Q: What does DFT (LDA) give for Ag3Pd5Ni2 in Pm (remark: doubtful: it includes the strain energy of another functional's geometry)?
A: The E_mix (ref. Pd4Ni and Ag4Ni, both R-3m) is -2.820 meV atom⁻¹.